Calculated properties

compound, system, functional, remark, thermochemical threshold energy at 0 K [eV]
gas-phase ion-pair formation e⁻ + HNEt2 → CH3CH2NHCH2CH2⁺ (rearranged) + H⁻ + e⁻, parent molecule: diethylamine, r2SCAN-D4//ωB97X-D3(BJ), not checked against measurements, 8.28